Calculated properties

formula, symmetry, theory, remark, result
tetragonal O6 Pb1 Sn1 Ti2, P4mm, LDA, doubtful: it relaxed to a cell whose proportions differ from the given one's by over 8%, hole mass (harmonic mean over directions) 0.453 m_e
trigonal Re2 S5 Te1 W1, P3m1, r2SCAN+D3(BJ), -, energy of formation -0.5 eV per atom
rhombohedral Ge1 O8 Pb3, R-3, rev-vdW-DF2, -, energy of formation -1.1 eV per atom
tetragonal Al2 Ni3 Ta1, P4/mmm, r2SCAN, doubtful, electron-phonon coupling constant λ 0.533